Relaxed structures from a DFT study of an ordered monolayer of the alkyne C20H38 (Si-H* + R-C≡CH → Si-CH=CHR*, R = octadecyl) on Si(110), with one H on each top Si atom

They can include metastable forms, forms that only their symmetry keeps from distorting, and reference structures, such as a clean host or a free molecule. Many lattices were held, and may come from another functional. Learned potentials proposed many of the starting structures, and made any amorphous part.

A slab (40 C, 84 H and 20 Si atoms), relaxed in rev-vdW-DF2 with the first 8 atoms held:
144
Lattice="7.6873 0 0 0 5.4358 0 0 0 54" pbc="T T F"
H 0 0.874 1
H 3.844 0.874 1
H 1.922 3.203 1
H 5.766 3.203 1
Si 0 0 2.214
Si 3.844 0 2.214
Si 1.922 4.077 2.214
Si 5.766 4.077 2.214
Si 3.847 1.356 4.137
Si 7.685 1.358 4.136
Si 1.922 2.718 4.142
Si 5.766 2.727 4.151
Si 0.004 0.01 6.064
Si 1.915 4.073 6.073
Si 5.772 4.076 6.096
Si 3.839 5.428 6.057
Si 0.021 1.351 8
Si 3.83 1.374 7.957
Si 1.924 2.748 8.026
Si 5.767 2.689 8.018
Si 3.847 0.017 9.855
Si 5.727 4.057 9.93
Si 7.663 5.362 9.876
Si 1.954 4.086 9.99
H 7.517 0.76 11.108
H 3.925 0.851 11.106
C 2.235 3.029 11.516
C 5.739 3.25 11.641
H 5.693 2.153 11.715
H 3.29 2.889 11.787
H 0.248 2.536 11.95
C 1.295 2.371 12.213
H 1.452 0.344 12.836
C 5.854 3.947 12.789
H 5.909 5.048 12.755
C 1.521 1.355 13.295
H 3.688 1.303 13.382
H 0.675 1.393 14.008
H 5.949 2.226 14.039
C 2.833 1.467 14.063
C 5.946 3.326 14.152
H 2.938 2.5 14.448
H 0.401 3.666 14.372
H 5.034 3.572 14.733
H 2.889 4.879 14.831
C 7.172 3.753 14.983
C 2.906 0.479 15.225
H 7.087 4.824 15.254
H 5.053 0.55 15.497
H 1.996 0.58 15.849
H 7.315 1.83 15.955
C 4.137 0.685 16.104
C 7.301 2.899 16.249
H 4.159 1.738 16.45
H 1.761 3.085 16.482
H 6.391 3.021 16.868
H 4.211 4.142 16.985
C 0.85 3.184 17.104
C 4.194 5.199 17.319
H 0.832 4.237 17.45
H 6.33 5.382 17.618
H 3.264 5.312 17.91
H 0.971 1.199 17.957
C 5.401 0.036 18.215
C 0.954 2.249 18.314
H 5.368 1.09 18.558
H 3.098 2.403 18.588
H 0.036 2.34 18.926
H 5.518 3.494 19.083
C 2.178 2.498 19.197
C 5.485 4.548 19.427
H 2.162 3.546 19.558
H 7.62 4.751 19.716
H 2.289 0.504 20.037
H 4.557 4.638 20.024
C 6.693 4.827 20.318
C 2.262 1.552 20.398
H 6.652 0.44 20.674
H 4.402 1.723 20.699
H 1.336 1.638 20.998
H 6.82 2.839 21.159
C 3.473 1.807 21.297
C 6.786 3.887 21.518
H 3.444 2.854 21.661
H 1.236 4.074 21.807
H 5.861 3.967 22.121
H 3.586 5.248 22.135
C 0.31 4.154 22.409
C 3.554 0.86 22.497
H 5.691 1.042 22.806
H 0.276 5.202 22.769
H 2.625 0.942 23.093
H 0.43 2.162 23.244
C 4.76 1.118 23.401
C 0.396 3.209 23.606
H 4.724 2.163 23.769
H 2.532 3.394 23.91
H 7.154 3.289 24.204
H 4.878 4.557 24.23
C 1.602 3.47 24.506
C 4.842 0.167 24.596
H 6.979 0.345 24.907
H 1.566 4.516 24.873
H 3.912 0.243 25.192
H 1.72 1.474 25.331
C 6.048 0.425 25.502
C 1.681 2.519 25.699
H 6.013 1.471 25.867
H 3.816 2.703 26.018
H 0.749 2.594 26.292
H 6.168 3.865 26.334
C 2.882 2.777 26.609
C 6.128 4.911 26.698
H 2.842 3.822 26.979
H 0.574 5.101 27.017
H 5.195 4.987 27.29
H 2.995 0.777 27.424
C 7.328 5.176 27.607
C 2.953 1.82 27.798
H 7.287 0.786 27.972
H 5.084 2.006 28.138
H 2.015 1.89 28.382
H 7.454 3.182 28.44
C 4.145 2.071 28.721
C 7.407 4.228 28.805
H 4.1 3.111 29.103
H 1.851 4.422 29.132
H 6.471 4.299 29.393
H 4.254 0.065 29.511
C 0.915 4.497 29.718
C 4.207 1.1 29.901
H 0.87 0.108 30.08
H 6.349 1.282 30.282
H 3.265 1.164 30.475
H 1.035 2.509 30.556
C 5.394 1.353 30.829
C 0.99 3.554 30.919
H 5.343 2.362 31.272
H 3.136 3.75 31.272
H 0.053 3.632 31.502
H 5.425 0.625 31.656
C 2.187 3.833 31.828
H 2.138 4.853 32.245
H 2.23 3.127 32.672

A slab (40 C, 84 H and 20 Si atoms), relaxed in rev-vdW-DF2 with the first 8 atoms held:
144
Lattice="-3.8437 5.4358 0 -3.8437 -5.4358 0 0 0 54" pbc="T T F"
H -3.844 -4.562 1
H -5.766 -2.233 1
H -1.922 -2.233 1
H -3.844 0.874 1
Si -5.766 -1.359 2.214
Si -1.922 -1.359 2.214
Si -3.844 0 2.214
Si 0 0 2.214
Si -3.843 -4.078 4.133
Si -5.765 -2.715 4.145
Si -1.922 -2.715 4.145
Si -3.843 1.358 4.133
Si -5.766 -1.362 6.08
Si -1.922 -1.362 6.08
Si -3.844 -0.001 6.053
Si -0.001 -0.001 6.054
Si -3.842 -4.076 7.97
Si -3.842 1.359 7.97
Si -5.765 2.715 8.018
Si -1.921 2.714 8.018
Si -3.854 -0.02 9.864
Si -3.853 5.416 9.863
Si -5.78 -1.371 9.956
Si -1.936 -1.37 9.956
H -3.849 -4.558 11.077
H -3.851 0.878 11.078
C -5.761 -2.233 11.631
C -1.916 -2.232 11.631
H -5.201 -3.168 11.761
H -5.2 2.269 11.762
H -6.822 -0.665 12.553
H -2.977 -0.662 12.552
C -6.28 -1.611 12.704
C -2.435 -1.609 12.703
H -4.695 -3.597 13.947
H -4.696 1.84 13.949
C -6.139 -1.982 14.15
C -2.294 -1.977 14.15
H -6.354 1.299 14.239
H -2.508 1.294 14.236
C -5.614 2.073 14.522
C -1.769 2.069 14.52
H -5.467 -1.221 14.597
H -1.62 -1.217 14.595
H -3.262 -1.805 14.658
H -3.264 3.623 14.658
H -4.04 0.265 15.957
H -0.194 0.259 15.952
C -5.319 2.011 16.025
C -1.474 2.005 16.023
H -4.532 -2.688 16.26
H -4.532 2.753 16.261
H -5.712 -0.08 16.414
H -1.866 -0.087 16.411
H -2.37 -3.088 16.584
C -4.89 0.645 16.556
C -1.045 0.639 16.552
H -2.369 2.341 16.582
H -3.301 -1.131 17.983
C -4.499 0.671 18.034
C -0.652 0.664 18.03
H -3.297 4.298 17.979
H -3.652 -4.071 18.175
H -3.655 1.371 18.179
H -4.977 -1.396 18.466
H -1.129 -1.403 18.463
C -4.123 -0.703 18.59
H -5.336 1.088 18.627
H -1.489 1.081 18.624
C -4.12 4.726 18.586
H -2.535 -2.494 20.01
H -2.532 2.938 20.011
C -3.703 -0.673 20.059
C -3.7 4.759 20.055
H -6.681 0.005 20.176
H -2.841 0.009 20.181
H -4.211 -2.731 20.504
H -4.209 2.702 20.505
C -3.346 -2.05 20.62
C -3.344 3.383 20.619
H -4.519 -0.232 20.664
H -0.672 -0.235 20.66
H -5.582 1.604 22.04
H -1.737 1.604 22.042
C -2.917 -2.018 22.086
C -2.915 3.418 22.086
H -5.896 -1.333 22.2
H -2.055 -1.334 22.202
H -3.415 -4.078 22.529
H -3.413 1.359 22.531
C -2.554 -3.393 22.647
C -2.553 2.044 22.649
H -3.73 -1.577 22.696
H -3.728 3.86 22.695
H -4.785 0.269 24.073
H -0.94 0.271 24.074
C -5.974 2.076 24.115
C -2.129 2.078 24.117
H -5.115 -2.669 24.237
H -5.116 2.765 24.235
H -6.462 0.013 24.556
H -2.617 0.014 24.555
H -2.948 -2.924 24.723
C -5.606 0.703 24.678
C -1.761 0.705 24.678
H -2.947 2.514 24.724
H -3.986 -1.059 26.114
C -5.188 0.74 26.147
C -1.344 0.74 26.148
H -3.986 4.376 26.112
H -4.335 -4.001 26.271
H -4.336 1.435 26.27
H -5.663 -1.327 26.59
H -1.819 -1.327 26.588
C -4.812 -0.63 26.713
C -0.968 -0.631 26.712
H -6.011 1.17 26.751
H -2.167 1.17 26.752
H -3.185 -2.374 28.16
C -4.4 -0.585 28.185
C -0.556 -0.587 28.184
H -3.185 3.059 28.158
H -7.397 0.115 28.306
H -3.554 0.118 28.307
H -4.859 -2.653 28.634
H -4.859 2.78 28.631
C -4.015 -1.949 28.757
H -5.229 -0.158 28.782
H -1.384 -0.16 28.782
C -4.015 3.484 28.755
C -3.602 -1.902 30.23
H -6.22 1.73 30.185
H -2.377 1.727 30.182
C -3.602 3.53 30.228
H -6.611 -1.19 30.345
H -2.767 -1.188 30.347
H -4.035 -3.979 30.753
C -3.194 -3.269 30.781
H -4.434 -1.493 30.832
H -4.035 1.454 30.753
C -3.194 2.164 30.779
H -4.434 3.94 30.83
H -2.847 -3.201 31.824
H -2.845 2.233 31.822

A slab (40 C, 84 H and 20 Si atoms), relaxed in rev-vdW-DF2 with the first 8 atoms held:
144
Lattice="7.6873 0 0 0 5.4358 0 0 0 54" pbc="T T F"
H 0 0.874 1
H 3.844 0.874 1
H 1.922 3.203 1
H 5.766 3.203 1
Si 0 0 2.214
Si 3.844 0 2.214
Si 1.922 4.077 2.214
Si 5.766 4.077 2.214
Si -0.001 1.357 4.135
Si 3.85 1.356 4.146
Si 1.928 2.721 4.139
Si 5.765 2.724 4.153
Si 3.859 0.015 6.088
Si 1.939 4.085 6.062
Si 5.759 4.066 6.1
Si 7.682 5.424 6.05
Si 7.684 1.378 7.939
Si 3.864 1.342 8.047
Si 1.933 2.695 7.96
Si 5.771 2.744 8.07
Si 0.037 0.052 9.85
Si 1.89 4.052 9.859
Si 5.821 4.115 10.028
Si 3.817 5.381 9.967
H 0.149 0.976 11.037
H 1.82 3.19 11.093
C 3.595 0.9 11.571
H 3.667 1.996 11.573
C 6.145 3.187 11.646
H 5.811 2.15 11.781
H 7.274 4.772 12.469
C 6.919 3.738 12.601
C 3.326 0.298 12.742
H 3.239 4.635 12.787
H 0.857 2.778 13.523
C 7.51 3.068 13.808
H 3.242 2.106 13.869
H 6.982 2.124 14.038
C 3.209 1.015 14.05
H 5.304 0.696 14.469
H 2.236 0.795 14.533
H 0.085 5.021 14.703
C 4.343 0.63 15.012
C 7.595 3.981 15.045
H 4.234 5.005 15.31
H 1.988 3.606 15.478
H 6.62 3.999 15.567
H 4.457 2.581 15.918
C 1.023 3.601 16.022
C 4.393 1.524 16.248
H 0.881 2.561 16.375
H 6.512 1.272 16.584
H 3.445 1.441 16.813
H 1.194 0.151 16.861
C 5.572 1.221 17.167
C 1.124 4.542 17.226
H 5.5 0.178 17.534
H 3.252 4.316 17.55
H 0.188 4.493 17.814
H 5.717 3.217 17.98
C 2.317 4.254 18.14
C 5.663 2.175 18.356
H 2.26 3.21 18.505
H 0.106 1.967 18.671
H 4.729 2.117 18.948
H 2.451 0.814 18.968
C 6.859 1.906 19.264
C 2.409 5.205 19.336
H 6.809 0.864 19.639
H 4.545 5.018 19.649
H 1.479 5.135 19.932
H 6.986 3.908 20.069
C 3.613 4.945 20.243
C 6.943 2.867 20.447
H 3.575 3.901 20.615
H 1.388 2.678 20.761
H 6.011 2.802 21.041
H 3.727 1.51 21.062
C 3.694 0.466 21.434
C 0.456 2.611 21.355
H 0.415 1.569 21.732
H 5.831 0.295 21.75
H 2.764 0.391 22.029
H 0.577 4.615 22.159
C 4.899 0.22 22.344
C 0.536 3.574 22.538
H 4.866 4.613 22.721
H 2.668 3.383 22.854
H 7.29 3.508 23.13
H 5.006 2.225 23.153
C 1.735 3.32 23.448
C 4.973 1.183 23.53
H 7.109 1.012 23.849
H 1.691 2.279 23.828
H 4.042 1.108 24.124
H 1.862 5.326 24.247
C 6.177 0.94 24.442
C 1.816 4.286 24.628
H 6.144 5.335 24.823
H 3.948 4.091 24.951
H 6.294 2.947 25.246
H 0.882 4.224 25.219
C 3.013 4.028 25.541
C 6.253 1.906 25.625
H 0.698 1.714 25.948
H 2.966 2.988 25.92
H 5.319 1.839 26.216
H 3.137 0.598 26.344
C 7.451 1.654 26.54
C 3.091 4.993 26.723
H 7.405 0.614 26.924
H 5.222 4.8 27.057
H 7.593 3.66 27.343
H 2.155 4.93 27.311
C 4.284 4.737 27.643
C 7.538 2.62 27.722
H 1.979 2.398 28.04
H 4.236 3.696 28.021
H 6.603 2.564 28.313
H 4.425 1.305 28.441
C 1.046 2.348 28.634
C 4.357 0.267 28.824
H 0.986 1.306 29.008
H 6.476 0.016 29.187
H 3.41 0.22 29.394
H 1.215 4.344 29.456
C 1.153 3.301 29.825
C 5.531 5.434 29.765
H 3.28 3.063 30.111
H 5.446 4.407 30.173
H 0.225 3.249 30.426
H 5.712 2.018 30.514
C 2.358 3.005 30.718
C 5.63 0.993 30.923
H 2.295 1.959 31.07
H 0.077 0.737 31.294
H 4.689 0.973 31.504
H 2.558 4.991 31.601
C 6.813 0.713 31.849
C 2.472 3.939 31.921
H 6.726 5.15 32.31
H 3.358 3.704 32.532
H 1.585 3.864 32.57
H 6.879 1.453 32.662

A slab (40 C, 88 H and 30 Si atoms), relaxed in rev-vdW-DF2 with the first 12 atoms held:
158
Lattice="11.531 0 0 0 5.4358 0 0 0 54" pbc="T T F"
H 0 0.874 1
H 3.844 0.874 1
H 7.687 0.874 1
H 1.922 3.203 1
H 5.766 3.203 1
H 9.609 3.203 1
Si 0 0 2.214
Si 3.844 0 2.214
Si 7.687 0 2.214
Si 1.922 4.077 2.214
Si 5.766 4.077 2.214
Si 9.609 4.077 2.214
Si 0.004 1.36 4.133
Si 3.846 1.355 4.142
Si 7.683 1.357 4.141
Si 1.927 2.723 4.145
Si 5.763 2.723 4.146
Si 9.607 2.717 4.136
Si 0.002 5.429 6.047
Si 3.847 0.009 6.078
Si 7.682 0 6.068
Si 1.928 4.075 6.081
Si 5.763 4.073 6.083
Si 9.606 4.077 6.057
Si 3.845 1.371 8.007
Si 7.687 1.354 7.997
Si 11.528 1.353 7.959
Si 1.912 2.719 8.016
Si 5.774 2.731 8.028
Si 9.608 2.71 7.973
Si 9.616 4.055 9.896
Si 3.833 5.385 9.885
Si 7.717 5.431 9.922
Si 11.513 5.432 9.87
Si 1.889 4.074 9.953
Si 5.79 4.092 9.967
H 3.798 0.764 11.149
H 7.79 0.866 11.15
H 11.474 0.91 11.061
H 9.632 3.164 11.115
C 5.767 3.043 11.514
H 4.97 2.293 11.58
C 1.865 3.096 11.55
H 2.599 2.285 11.665
C 6.654 3.107 12.523
H 7.473 3.843 12.484
H 0.25 4.089 12.503
C 1.017 3.301 12.574
H 5.534 0.533 12.948
H 11.107 1.022 13.054
H 7.64 1.665 13.727
C 6.67 2.209 13.726
C 5.525 1.203 13.827
H 4.558 1.742 13.794
H 1.865 1.799 13.834
C 0.988 2.475 13.824
C 11.238 1.635 13.964
H 10.355 2.302 14.013
H 4.41 4.132 14.373
H 10.004 4.596 14.407
H 6.702 2.836 14.639
H 1.079 3.132 14.711
H 0.677 0.117 15.148
C 5.591 0.362 15.101
H 6.548 5.238 15.119
C 11.282 0.726 15.189
C 4.428 4.815 15.245
H 3.471 5.374 15.21
H 9.147 0.387 15.349
C 10.08 5.227 15.316
H 8.928 2.714 15.831
H 3.309 2.333 15.851
H 5.615 1.03 15.984
H 11.367 1.341 16.106
H 11.104 3.76 16.533
C 4.493 4.006 16.542
H 5.45 3.447 16.577
C 10.159 4.339 16.558
C 3.334 3.026 16.713
C 8.984 3.377 16.715
H 2.377 3.586 16.678
H 8.037 3.951 16.723
H 2.204 0.557 17.295
H 7.866 0.878 17.264
H 4.519 4.699 17.405
H 10.228 4.982 17.457
H 4.347 1.656 18.046
H 10.023 1.964 17.984
C 3.393 2.219 18.008
C 9.069 2.528 17.983
C 7.906 1.551 18.143
H 1.272 1.808 18.124
H 6.951 2.113 18.134
C 2.226 1.244 18.163
H 1.085 4.205 18.731
H 6.795 4.491 18.704
H 3.414 2.909 18.874
H 9.114 3.194 18.867
H 8.944 0.157 19.432
C 7.986 0.716 19.419
C 2.276 0.427 19.453
H 3.23 5.298 19.491
H 0.154 0.018 19.567
H 5.869 0.292 19.561
C 1.108 4.889 19.602
C 6.827 5.169 19.578
H 11.502 2.408 20.174
H 5.72 2.674 20.152
H 2.298 1.112 20.323
H 8.021 1.39 20.297
H 2.116 3.506 20.925
H 7.863 3.788 20.882
C 1.161 4.069 20.891
C 6.904 4.344 20.861
C 11.526 3.093 21.044
C 5.746 3.359 21.022
H 10.571 3.655 21.011
H 4.787 3.914 20.997
H 10.39 0.613 21.628
H 4.633 0.871 21.616
H 6.932 5.024 21.734
H 1.185 4.753 21.761
H 6.779 1.985 22.336
C 0.055 2.275 22.334
C 5.821 2.542 22.312
H 1.009 1.711 22.365
C 10.419 1.3 22.496
C 4.662 1.56 22.482
H 9.465 1.864 22.466
H 3.705 2.118 22.454
H 9.28 4.259 23.093
H 3.532 4.522 23.083
H 0.083 2.961 23.202
H 5.851 3.229 23.179
H 5.686 0.183 23.802
C 10.483 0.484 23.787
C 4.733 0.748 23.776
H 11.435 5.353 23.813
H 8.361 0.083 23.924
H 2.612 0.343 23.918
C 3.565 5.213 23.947
C 9.312 4.952 23.956
H 4.767 1.438 24.641
H 8.125 2.485 24.575
H 2.39 2.742 24.553
H 10.517 1.172 24.654
C 3.627 4.402 25.242
H 10.317 3.57 25.28
H 4.576 3.833 25.267
C 9.371 4.144 25.253
C 8.186 3.193 25.418
C 2.448 3.444 25.402
H 7.235 3.751 25.449
H 1.493 3.996 25.439
H 9.413 4.84 26.111
H 3.665 5.096 26.103
H 8.26 2.606 26.347
H 2.526 2.848 26.325

A slab (40 C, 88 H and 30 Si atoms), relaxed in rev-vdW-DF2 with the first 12 atoms held:
158
Lattice="-7.6873 5.4358 0 -3.8437 -5.4358 0 0 0 54" pbc="T T F"
H -3.844 -4.562 1
H -5.766 -2.233 1
H -1.922 -2.233 1
H -7.687 0.874 1
H -3.844 0.874 1
H -5.766 3.203 1
Si -5.766 -1.359 2.214
Si -1.922 -1.359 2.214
Si -7.687 0 2.214
Si -3.844 0 2.214
Si 0 0 2.214
Si -5.766 4.077 2.214
Si -3.841 -4.074 4.131
Si -5.765 -2.715 4.14
Si -1.92 -2.711 4.143
Si -7.688 1.358 4.14
Si -3.842 1.356 4.141
Si -5.764 2.719 4.14
Si -3.838 -5.429 6.052
Si -5.766 -1.358 6.068
Si -1.915 -1.354 6.074
Si -7.689 0 6.066
Si -3.842 0.004 6.072
Si -5.767 4.073 6.07
Si -3.828 -4.063 7.965
Si -5.759 -2.717 7.993
Si -7.684 1.356 7.995
Si -3.846 1.362 8.001
Si -9.596 2.727 8.007
Si -5.77 2.726 8.008
Si -3.854 -5.419 9.871
Si -5.762 -1.364 9.924
Si -1.913 -1.344 9.933
Si -7.704 -0.043 9.89
Si -3.834 -0.014 9.915
Si -5.788 4.073 9.948
H -3.887 -4.531 11.084
H -5.763 -2.26 11.14
H -7.729 0.789 11.143
H -3.776 0.86 11.138
H -6.285 2.05 11.457
C -5.693 2.973 11.465
C -1.708 -2.243 11.558
H -8.411 2.729 11.717
H -3.573 -1.866 12.505
H -8.09 -1.353 12.54
C -4.866 3.172 12.507
C -2.566 -2.303 12.59
H -5.382 0.384 12.773
H -10.498 0.474 13.137
H -3.548 1.936 13.59
C -4.621 2.224 13.641
C -5.462 0.95 13.719
H -6.534 1.208 13.836
C -2.243 -3.005 13.874
H -8.842 2.238 13.912
C -10.676 1.097 14.032
H -4.081 -4.159 14.07
H -5.69 -1.843 14.13
H -4.705 2.779 14.597
H -7.031 3.834 14.572
H -2.481 -2.354 14.738
H -3.929 -0.167 14.75
C -5.003 0.069 14.885
C -5.781 -1.236 15.053
H -6.861 -1.007 15.163
H -9.139 0.125 15.192
C -10.225 0.334 15.274
C -7.131 4.458 15.482
H -2.155 1.451 15.571
H -8.214 4.667 15.588
H -5.066 0.648 15.826
H -7.312 1.742 16.012
H -4.229 -2.276 16.145
H -10.339 0.975 16.171
C -5.307 -2.051 16.26
C -6.069 -3.357 16.48
H -3.304 2.301 16.61
H -5.558 3.47 16.593
C -6.641 3.678 16.7
C -7.389 2.367 16.923
H -2.449 -0.645 16.993
H -8.468 2.577 17.052
H -5.384 -1.426 17.171
H -7.582 -0.352 17.426
H -4.498 -4.391 17.553
H -6.73 4.313 17.605
C -5.573 -4.16 17.685
C -2.502 -0.024 17.909
H -5.803 1.351 17.989
H -3.577 0.208 18.05
C -6.881 1.571 18.123
C -7.642 0.266 18.343
H -2.725 -2.758 18.411
H -8.718 0.49 18.483
H -5.637 -3.534 18.596
H -7.858 -2.458 18.837
H -0.926 -1.074 18.957
H -6.945 2.196 19.035
C -1.998 -0.838 19.101
C -2.774 -2.136 19.327
H -6.058 -0.775 19.389
H -3.847 -1.902 19.471
C -7.133 -0.543 19.533
C -7.906 -1.841 19.755
H -10.678 0.563 19.835
H -8.979 -1.607 19.904
H -2.049 -0.218 20.017
H -4.29 0.865 20.258
H -7.182 0.078 20.449
H -8.88 2.255 20.372
C -2.266 -2.948 20.518
C -3.037 -4.248 20.749
H -6.324 -2.894 20.791
H -4.11 -4.016 20.898
C -7.396 -2.655 20.943
C -4.33 1.487 21.174
H -5.401 1.725 21.328
H -7.116 3.897 21.283
H -2.316 -2.327 21.433
H -4.544 -1.252 21.707
H -9.138 0.141 21.782
H -7.435 -2.033 21.859
C -10.207 0.383 21.941
H -2.745 0.434 22.204
C -7.14 4.527 22.194
H -0.521 -0.667 22.362
C -3.815 0.677 22.363
C -4.593 -0.614 22.611
H -7.389 1.808 22.747
H -5.665 -0.375 22.753
H -10.24 1.014 22.85
H -4.804 -3.335 23.164
H -5.543 3.473 23.201
H -3.844 1.306 23.274
C -6.606 3.725 23.381
H -3.006 -1.627 23.675
C -7.387 2.441 23.656
C -4.082 -1.401 23.817
H -8.449 2.691 23.851
C -4.838 -2.704 24.074
H -5.909 -2.482 24.25
H -7.615 -0.3 24.197
H -6.617 4.36 24.287
H -1.19 -0.013 24.637
H -5.77 1.399 24.639
H -4.137 -0.763 24.721
C -6.833 1.636 24.832
H -3.216 -3.722 25.071
C -7.61 0.346 25.091
C -4.283 -3.496 25.258
H -8.662 0.561 25.345
C -1.202 0.642 25.523
H -6.843 2.267 25.74
H -2.258 0.846 25.765
H -7.177 -0.234 25.922
H -4.304 -2.86 26.162
H -0.769 0.078 26.364

A slab (40 C, 88 H and 30 Si atoms), relaxed in rev-vdW-DF2 with the first 12 atoms held:
158
Lattice="-7.6873 5.4358 0 -3.8437 -5.4358 0 0 0 54" pbc="T T F"
H -3.844 -4.562 1
H -5.766 -2.233 1
H -1.922 -2.233 1
H -7.687 0.874 1
H -3.844 0.874 1
H -5.766 3.203 1
Si -5.766 -1.359 2.214
Si -1.922 -1.359 2.214
Si -7.687 0 2.214
Si -3.844 0 2.214
Si 0 0 2.214
Si -5.766 4.077 2.214
Si -3.844 -4.077 4.141
Si -5.767 -2.714 4.14
Si -1.919 -2.716 4.142
Si -7.689 1.352 4.146
Si -3.844 1.359 4.135
Si -5.769 2.718 4.137
Si -3.842 -5.425 6.075
Si -5.767 -1.358 6.068
Si -1.917 -1.359 6.071
Si -7.693 0 6.083
Si -3.841 -0.003 6.054
Si -5.771 4.074 6.063
Si -3.841 -4.071 8.011
Si -5.767 -2.706 8.001
Si -1.92 -2.706 8.009
Si -7.698 1.35 8.023
Si -3.842 1.365 7.966
Si -5.774 2.701 7.975
Si -5.772 -1.35 9.932
Si -1.919 -1.324 9.926
Si -11.492 -0.025 9.918
Si -3.858 -0.003 9.871
Si -5.738 4.05 9.889
Si -7.695 -0.004 9.962
H -3.735 -4.589 11.143
H -3.899 0.876 11.094
H -5.72 3.186 11.121
H -1.949 -2.19 11.159
H -6.391 -3.273 11.513
C -5.699 -2.424 11.46
C -7.824 0.919 11.591
H -8.812 1.323 11.863
H -5.822 0.677 12.23
H -4.109 -1.419 12.431
C -4.814 -2.265 12.458
C -6.821 1.07 12.472
H -1.581 0.429 12.759
H -3.558 -3.51 13.602
C -4.62 -3.186 13.62
C -1.66 1.008 13.699
H -6.351 2.718 13.738
H -2.725 1.298 13.796
C -6.916 1.763 13.797
H -7.97 2.028 14.001
H -1.958 -1.758 14.112
H -6.985 -1.03 14.279
H -4.71 -2.608 14.561
H -0.167 -0.13 14.76
H -5.272 0.722 14.76
C -1.238 0.131 14.877
C -2.037 -1.157 15.04
C -6.344 0.927 14.955
H -3.113 -0.917 15.158
C -7.079 -0.395 15.181
H -8.164 -0.195 15.299
H -9.898 1.523 15.516
H -3.333 2.315 15.733
H -1.302 0.718 15.813
H -6.374 1.53 15.883
H -8.16 3.253 16.12
C -1.555 -1.98 16.236
H -5.48 -1.336 16.302
C -6.569 -1.157 16.406
C -9.983 2.137 16.434
H -3.378 -3.101 16.561
C -7.283 -2.488 16.636
H -4.526 3.13 16.748
H -10.132 -0.6 16.897
H -1.645 -1.369 17.155
H -3.537 0.223 17.163
H -6.678 -0.521 17.308
H -8.393 1.126 17.498
C -9.474 1.329 17.626
H -5.682 -3.435 17.747
C -10.217 0.009 17.819
C -6.771 -3.256 17.855
H -11.3 0.211 17.942
C -3.641 0.846 18.073
H -4.727 1.026 18.188
H -6.525 2.704 18.28
H -9.559 1.937 18.547
H -3.738 -1.886 18.576
H -6.879 -2.627 18.761
H -8.632 -1.003 18.889
C -9.714 -0.802 19.011
H -2.038 -0.115 19.17
C -6.612 3.313 19.203
C -3.126 0.065 19.282
H -7.696 3.513 19.324
C -3.843 -1.269 19.489
H -4.929 -1.088 19.605
H -6.748 0.567 19.671
H -9.803 -0.195 19.933
H -3.947 -4.005 19.988
H -3.232 0.686 20.194
H -5.024 2.308 20.273
C -6.107 2.504 20.395
H -2.242 -2.238 20.58
C -6.842 1.179 20.59
C -3.329 -2.056 20.695
H -7.926 1.374 20.71
C -4.048 -3.388 20.902
H -5.134 -3.205 21.02
H -6.963 -1.568 21.088
H -6.198 3.112 21.316
H -8.004 4.747 21.406
H -3.431 -1.437 21.608
H -5.248 0.189 21.667
C -6.332 0.381 21.789
C -7.061 -0.944 21.999
H -10.135 1.073 21.988
C -3.533 -4.176 22.107
H -8.147 -0.752 22.112
C -0.415 -0.068 22.318
H -1.499 0.122 22.434
H -3.348 1.754 22.542
H -6.425 0.998 22.704
H -8.23 2.634 22.816
H -3.63 -3.555 23.019
H -5.47 -1.922 23.091
C -6.553 -1.724 23.211
C -3.442 2.392 23.443
H -6.512 4.382 23.411
C -7.597 4.576 23.525
H -4.526 2.588 23.56
C -8.332 3.253 23.729
H -1.728 -1.985 23.837
H -3.551 -0.356 23.986
H -6.646 -1.093 24.115
H -8.511 0.536 24.205
H -7.697 5.195 24.439
H -5.689 -3.99 24.551
C -2.932 1.624 24.663
H -6.763 2.245 24.833
C -3.653 0.293 24.873
C -7.847 2.455 24.939
H -4.732 0.449 25.04
C -8.605 1.14 25.127
H -9.684 1.36 25.232
H -6.889 -3.179 25.563
H -3.254 -0.258 25.74
H -7.948 3.074 25.852
H -7.058 0.076 26.242
C -8.13 0.325 26.327
H -8.687 -0.622 26.419
H -8.263 0.886 27.266
